| formula | case | functional | remark | result |
|---|---|---|---|---|
| reaction Al(Me-amd)(CH3)* → Al(CH3)* + Me-amd* on Ru(10-15) | Me-amd: N,N'-dimethylacetamidinate | rev-vdW-DF2 | this method missed its lab check; no saddle, as the path falls straight to the products | energy of the proposed path's top above the adsorbed reactant 0.05 eV |
| Ti(NH)Cl<sub>4</sub>* → Ti(HCl)NCl<sub>3</sub>* on N/Ti-terminated TiN(100) | - | rev-vdW-DF2 | this method missed its lab check; no saddle was found on the path | energy of the proposed path's top above the adsorbed reactant 1.41 eV |
| the reaction SiBrI* → SiBr* + I* on Si-terminated C54-TiSi2(111) | - | rev-vdW-DF2 | this method missed its lab check; no saddle, as the path falls straight to the products | energy of the proposed path's top above the adsorbed reactant 0.32 eV |
| scission of surface-bound Rh(C<sub>2</sub>H<sub>4</sub>)(PF<sub>3</sub>)<sub>2</sub> into surface-bound Rh(PF<sub>3</sub>)<sub>2</sub> and C<sub>2</sub>H<sub>4</sub> on the Al/Rh termination of RhAl(110) | - | optB88-vdW//rev-vdW-DF2 | the same calculation in rev-vdW-DF2 missed its lab check; no saddle was found on the path | energy of the proposed path's top above the adsorbed reactant 0.14 eV |
| reaction IrO(Cp)* → IrO* + (Cp)* on Ir(211) | - | optB88-vdW//rev-vdW-DF2 | the same calculation in rev-vdW-DF2 missed its lab check; no saddle, as the path falls straight to the products; the top lies below the separated reactants or products | energy of the proposed path's top above the adsorbed reactant -0.05 eV |
| Al(C<sub>2</sub>H<sub>5</sub>)<sub>2</sub>Cl* dissociation to Al(C<sub>2</sub>H<sub>5</sub>)<sub>2</sub>* + Cl* on the NiAl(110) surface exposing both Al and Ni | - | optB88-vdW//rev-vdW-DF2 | the same calculation in rev-vdW-DF2 missed its lab check; no saddle was found on the path; the top lies below the separated reactants or products | energy of the proposed path's top above the adsorbed reactant 0.23 eV; energy of the proposed path's top relative to the gas-phase reactant -1.18 eV |
| reaction Al(CH3CH(CH2)CH3)3Br* → Al(CH3CH(CH2)CH3)2Br* + CH3CH(CH2)CH3* on Al-terminated γ-TiAl(110) | - | RPBE//rev-vdW-DF2 | no saddle was found on the path | energy of the proposed path's top above the adsorbed reactant 0.49 eV |
| reaction Al(CH3)2(Cp)* → Al(CH3)(Cp)* + CH3* on Al/Co-terminated CoAl(110) | - | optB88-vdW//rev-vdW-DF2 | the same calculation in rev-vdW-DF2 missed its lab check; no saddle, as the path falls straight to the products; the top lies below the separated reactants or products | energy of the proposed path's top above the adsorbed reactant -0.21 eV; energy of the proposed path's top relative to the gas-phase reactant -1.77 eV |